DFT results

At the r²SCAN level, an O atom (bonded to 2 Ga and 1 Zn at 1.86 to 1.99 Å) in a-InGaZnO4 at a low density of 4.75 g/cm³ (defect-free, quenched sample 7) (remark: such values missed their lab check; a learned potential made the glass) shows an oxygen-17 quadrupolar coupling C_Q of 4.98 MHz and an asymmetry ηQ of the quadrupole coupling tensor of 0.39.